Computed values

Within DFT (r2SCAN), Mn2NiPtSb2 [R3m] is found to have a nearest-neighbour Mn–Ni distance of 2.53 Å, a nearest-neighbour Ni–Sb distance of 2.53 Å and a nearest-neighbour Mn–Pt distance of 2.65 Å.
Within r2SCAN+rVV10, CsCoPuSe3 [Cmcm, #63] is found to have a nearest-neighbour Co–Se distance of 2.41 Å, a nearest-neighbour Pu–Se distance of 2.85 Å and a nearest-neighbour Cs–Se distance of 3.58 Å.
Within r2SCAN+rVV10, C12H30CdI10N6O6 [P-1, #2] is found to have a nearest-neighbour N–H distance of 1.01 Å, a nearest-neighbour H–C distance of 1.09 Å, a nearest-neighbour C–O distance of 1.26 Å, a nearest-neighbour Cd–O distance of 2.27 Å and a closest I–I contact distance of 2.78 Å.
Within r2SCAN+rVV10, CuInBr4 [P-42c] is found to have a nearest-neighbour Cu–Br distance of 2.43 Å and a nearest-neighbour In–Br distance of 2.54 Å.
Cs5TaO4F2 [Amm2, #38] was studied in r2SCAN+rVV10, where its nearest-neighbour Ta–O distance equals 1.86 Å, its nearest-neighbour Cs–F distance equals 2.89 Å and its nearest-neighbour Cs–O distance equals 2.89 Å.
Within r2SCAN+U, Ba2Mn(AsO4)2 [P-1, #2] is found to have a nearest-neighbour As–O distance of 1.69 Å, a nearest-neighbour Mn–O distance of 2.10 Å and a nearest-neighbour Ba–O distance of 2.69 Å.
Within DFT (r2SCAN), Ba2Pd6AgGe [C2/m, #12] is found to have a nearest-neighbour Pd–Ge distance of 2.44 Å, a nearest-neighbour Pd–Ag distance of 2.72 Å and a nearest-neighbour Ba–Pd distance of 3.22 Å.
Within DFT (r2SCAN), MgCu4Zn3 [P4/mmm] is found to have a nearest-neighbour Cu–Zn distance of 2.52 Å and a nearest-neighbour Mg–Cu distance of 2.62 Å.